Simulation summary

At the r2SCAN-D4//ωB97X-D3(BJ) level, the gas-phase dissociative electron attachment e⁻ + MoCp2Cl → MoCpCl + Cp⁻ (remark: not checked against measurements) shows a thermodynamic threshold (T = 0 K) of 1.73 eV. At the PBE0-D3(BJ)//ωB97X-D3(BJ) level, the gas-phase dissociative electron attachment e⁻ + Ta(SiMe3)Cl4 → Ta(SiMe3)Cl3 + Cl⁻ (remark: not checked against measurements) shows a thermodynamic threshold (T = 0 K) of 0.40 eV.